First-principles data

a-Al2O3 on a-InGaZnO4, O atom (bonded to 2 Ga at 1.88 to 1.89 Å and 1 Zn at 1.94 Å; 3.2 Å from the defect's centre; 1.1 Å into the amorphous InGaZnO4 from the interface) at an O vacancy with added S (charge 0; 0.3 Å into the amorphous Al2O3 from the interface) in a stack | r2SCAN ΔSCF on HSE06 geometries (remark: atoms' shifts narrowly missed their lab check; one small model of the interface; includes a wider rearrangement of the stack) | O 1s binding energy shift with respect to the same atom without the defect: -0.25 eV
Si(100)-(2×1):Cl with Cl–Si–Si–Cl dimers, O atom (bonded to 2 Si of the surface) of reacted SOCl2 (split into Cl2S (with no bond to the surface) and O (on Si)), adsorbed at a surface density of 0.85 × 10¹⁴ per cm² | r2SCAN ΔSCF on r2SCAN+rVV10 geometries (remark: not checked against measurements; other products may be lower) | O 1s core-level shift (CLS) from the line of O bound to S in gas-phase SOCl2: -2.12 eV | initial-state contribution to the O 1s core-level shift relative to O bonded to S in gas-phase SOCl2: -0.25 eV | O 1s core-level shift minus its initial-state part, relative to O bonded to S in gas-phase SOCl2: -1.87 eV
amorphous In-Zn mixed oxide with a molar In-to-Zn ratio of 2:1, O atom (neighbours In at 2.06 Å (which has 5 O), In at 2.09 Å (6 O), In at 2.15 Å (6 O)), sample 7, generated by quenching, no defect introduced | LAK ΔSCF on r2SCAN geometries (remark: not checked against measurements; a learned potential made the glass) | O 1s core-level binding energy shift relative to the O average in the defect-free film: -0.13 eV
bare W(110), O atom (in C5H13O2Si; bonded to C and Si, and to W of the surface; one of 2 alike) of reacted Si(nPr)(OMe)3 (split into C5H13O2Si (on W) and CH3O (on W)), coverage 0.67 per nm² | r2SCAN ΔSCF on r2SCAN+rVV10 geometries (remark: not checked against measurements; other products may be lower) | core-level O 1s binding-energy shift (relative to O bonded to C and Si in gaseous Si(nPr)(OMe)3, after adding the adsorbate-free surface's work function): -0.45 eV | initial-state part of the O 1s shift (relative to O bonded to C and Si in gaseous Si(nPr)(OMe)3, after adding the adsorbate-free surface's work function): 2.36 eV | final-state (screening) part of the O 1s shift (relative to O bonded to C and Si in gaseous Si(nPr)(OMe)3, after adding the adsorbate-free surface's work function): -2.81 eV